First-principles data

Compound, Symmetry, Case, Method, Atomic volume [Å³ per atom]
Ti2SnN, "P63/mmc, No. 194", (0001) plane strained biaxially by +1%, r²SCAN, 14.7